First-principles data

At the optB88-vdW//rev-vdW-DF2 level, the reaction SiH3N(CH3)2* → N(CH3)2* + SiH3* on Si-terminated IrSi(011) (axes b < a < c) (remark: the same calculation in rev-vdW-DF2 missed its lab check; it probably has a faster way to split; only an estimate, as no saddle converged) shows a transition-state energy referenced to the vapour-phase reactant of -1.15 eV.

According to RPBE//rev-vdW-DF2, the reaction N2H4* → 2 NH2* on Mo(110) precovered with 8.9 Cl per nm² (1.12 nm² cell) (remark: the layer rearranges into a higher form than its reference, and a lower one may exist; any barrier to entering the layer is left out) has a transition-state energy referenced to the vapour-phase reactant of 1.57 eV.

At the rev-vdW-DF2 level, the reaction RhCl3* → RhCl2* + Cl* on Si-terminated MnP-type RhSi(011) (axes b < a < c) precovered with 3.8 N(CH3)2 per nm² (1.58 nm² cell) (remark: this method missed its lab check on clean surfaces' barriers; the layer rearranges into a higher form than its reference, and a lower one may exist) shows a transition-state energy referenced to the vapour-phase reactant of -4.15 eV and a difference in gas-referenced transition-state energy between the covered and clean surfaces (covered − clean) of 0.26 eV.

At the optB88-vdW//rev-vdW-DF2 level, the reaction Ni(acac)2* → Ni(acac)* + acac* on Ni/Si-terminated NiSi(111) (acac: acetylacetonate) (remark: the same calculation in rev-vdW-DF2 missed its lab check; DFT didn't follow the whole path) shows a transition-state energy referenced to the vapour-phase reactant of -2.58 eV.

According to RPBE//rev-vdW-DF2, the reaction Al(C2H5)2(Cp)* → Al(C2H5)2* + (Cp)* on Al-terminated Al3Ta(110) has a transition-state energy referenced to the vapour-phase reactant of 0.47 eV.

According to RPBE//rev-vdW-DF2, loss of one Cl atom from adsorbed SiCl₃F to the surface, forming SiCl₂F* and Cl*, on Si-terminated Mo₅Si₃(110) has a transition-state energy referenced to the vapour-phase reactant of 1.04 eV.

At the optB88-vdW//rev-vdW-DF2 level, the reaction Rh(acac)3* → Rh(CH3C(O)CHC(CH2)O)(acac)2* + H* on Rh(111) precovered with 1.3 acac per nm² (1.57 nm² cell, acac: acetylacetonate) (remark: the same calculation in rev-vdW-DF2 missed its lab check on clean surfaces' barriers; any barrier to entering the layer is left out) shows a transition-state energy referenced to the vapour-phase reactant of -1.55 eV.

At the r2SCAN+rVV10//rev-vdW-DF2 level, the reaction Ni(acac)2* → Ni(acac)* + acac* on Al/Ni-terminated NiAl(110) precovered with 12.2 Al per nm² (1.64 nm² cell, acac: acetylacetonate) (remark: the same calculation in rev-vdW-DF2 missed its lab check on clean surfaces' barriers; the barrier may be far too high, as the path may not begin at the reactant's lowest pose; the saddle has no imaginary mode on a rigid slab; the saddle is mainly another motion than the bond's breaking) shows a transition-state energy referenced to the vapour-phase reactant of -3.41 eV.

At the r2SCAN+rVV10//rev-vdW-DF2 level, the reaction Ru(cymene)(chd)* → Ru(cyclo[CH2CHCHCHCHCH])(cymene)* + H* on Ru(0001) precovered with 10.1 H per nm² (1.59 nm² cell, chd: 1,3-cyclohexadiene, cymene: p-cymene) (remark: the same calculation in rev-vdW-DF2 missed its lab check on clean surfaces' barriers; the search may have missed a lower arrangement of the layer; any barrier to entering the layer is left out) shows a transition-state energy referenced to the vapour-phase reactant of -1.11 eV.

According to RPBE//rev-vdW-DF2, the reaction Al(acac)Cl2* → Al(acac)Cl* + Cl* on Al-terminated θ-CuAl2(001) (acac: acetylacetonate) has a transition-state energy referenced to the vapour-phase reactant of -0.17 eV.

At the optB88-vdW//rev-vdW-DF2 level, the reaction Ir(acac)3* → Ir(CH3C(O)CC(CH3)O)(acac)2* + H* on Ir(111) precovered with 1.9 acac per nm² (1.61 nm² cell, acac: acetylacetonate) (remark: the same calculation in rev-vdW-DF2 missed its lab check on clean surfaces' barriers; the barrier may be too high, as the path starts above the reactants' lowest state; any barrier to entering the layer is left out) shows a transition-state energy referenced to the vapour-phase reactant of -0.23 eV.

At the r2SCAN+rVV10//rev-vdW-DF2 level, the reaction Co(iPr-amd)2* → Co(CH3CH(CH3)NC(CH3)NC(CH3)CH3)(iPr-amd)* + H* on Co/Si-terminated CoSi(100) (iPr-amd: N,N'-diisopropylacetamidinate) (remark: the same calculation in rev-vdW-DF2 missed its lab check; the energy of spin polarization is rev-vdW-DF2's; may be bound too weakly, as this method favours another spin; the slab's lower magnetic state isn't used) shows a transition-state energy referenced to the vapour-phase reactant of -3.15 eV.

At the RPBE//rev-vdW-DF2 level, *SiHCl₃ → *SiHCl₂ + *Cl on t-WSi₂(112) (tetragonal phase, Si-terminated) shows a transition-state energy referenced to the vapour-phase reactant of 0.89 eV.

According to optB88-vdW//rev-vdW-DF2, on Cu(111), the step SiH₃OC(CH₃)(CHC(CH₃)(O))(a) → acac(a) + SiH₃(a) (acac: acetylacetonate) (remark: the same calculation in rev-vdW-DF2 missed its lab check; it probably has a faster way to split) has a transition-state energy referenced to the vapour-phase reactant of -0.16 eV.

At the RPBE//rev-vdW-DF2 level, the reaction SiH3I* → SiH3* + I* on Si/Ti-terminated Ti5Si3(0001) (remark: its magnetic state may differ from rev-vdW-DF2's; the program warned about an electronic state; it probably has a faster way to split) shows a transition-state energy referenced to the vapour-phase reactant of -1.44 eV.

According to RPBE//rev-vdW-DF2, loss of one F atom from adsorbed SiClF₃ to the surface, forming SiClF₂* and F*, on Si-terminated CoSi₂(111) has a transition-state energy referenced to the vapour-phase reactant of 1.49 eV.

At the optB88-vdW//rev-vdW-DF2 level, HCHO* → HCO* + H* on C49 TiSi₂(021) (Si-terminated, a < c < b setting) (remark: the same calculation in rev-vdW-DF2 missed its lab check) shows a transition-state energy referenced to the vapour-phase reactant of -0.78 eV.

According to optB88-vdW//rev-vdW-DF2, the dissociation of adsorbed AlH₂I into adsorbed AlH₂ and I on the Al/Rh-terminated RhAl(110) surface (remark: the same calculation in rev-vdW-DF2 missed its lab check; the barrier may be far too high, as the path may not begin at the reactant's lowest pose; the saddle is mainly another motion than the bond's breaking) has a transition-state energy referenced to the vapour-phase reactant of -2.51 eV.

According to r2SCAN+rVV10//rev-vdW-DF2, loss of one Cl atom from adsorbed SiCl₃N(CH₃)₂ to the surface, forming SiCl₂N(CH₃)₂* and Cl*, on Si-terminated Mo₃Si(110) (remark: the same calculation in rev-vdW-DF2 missed its lab check) has a transition-state energy referenced to the vapour-phase reactant of -0.39 eV.

At the optB88-vdW//rev-vdW-DF2 level, the surface reaction Si₃H₈* → SiH₃SiH₂* + SiH₃* on the Si termination of TiSi(210) indexed with b < c < a (remark: the same calculation in rev-vdW-DF2 missed its lab check; it probably has a faster way to split) shows a transition-state energy referenced to the vapour-phase reactant of -1.87 eV.

At the rev-vdW-DF2 level, the surface reaction Al(CH₃)₂Cl_ads → Al(CH₃)₂_ads + Cl_ads on single-crystal Ni(111) (remark: this method missed its lab check; the path may not begin at the reactant's pose; it probably has a faster way to split) shows a transition-state energy referenced to the vapour-phase reactant of -1.51 eV.

At the rev-vdW-DF2 level, the surface step Al(Me-amd)(CH₃)₂(ads) → Al(Me-amd)(CH₃)(ads) + CH₃(ads) on the Al/Co termination of CoAl(110) (Me-amd: N,N'-dimethylacetamidinate) (remark: this method missed its lab check) shows a transition-state energy referenced to the vapour-phase reactant of -1.67 eV.

At the optB88-vdW//rev-vdW-DF2 level, the elementary reaction Si₂H₆* → SiH₃SiH₂* + H* on Si-terminated MoSi₂(112) (tetragonal phase) at a preadsorbed Si coverage of 16.9 nm⁻² (1.24 nm² cell) (remark: the same calculation in rev-vdW-DF2 missed its lab check on clean surfaces' barriers; the layer has a lower arrangement that the search missed; the surface itself rearranges; counts from the reactant's rearranged layer) shows a transition-state energy referenced to the vapour-phase reactant of -0.18 eV.

At the RPBE//rev-vdW-DF2 level, the reaction Pt(CH3)3(Cp)* → Pt(cyclo[CCHCHCHCH])(CH3)3* + H* on Si-terminated PtSi(011) (axes b < a < c) shows a transition-state energy referenced to the vapour-phase reactant of 1.08 eV.